Task: estimate the r2SCAN meta-GGA result for an O atom (bonded to 1 Ga and 2 Zn; 3.19 Å from the defect) at an O vacancy holding one H (charge +1; as H on metal; the missing O was bonded to 1 In, 1 Ga and 1 Zn; nearest metals Ga at 2.0 Å, Zn at 2.0 Å, In at 2.5 Å, Zn at 3.2 Å and In at 3.4 Å) in InGaZnO₄ in the amorphous phase (remark: such values missed their lab check; a learned potential made the glass).
Answer: quadrupole coupling C_Q of ¹⁷O 5.38 MHz and field-gradient asymmetry η 0.37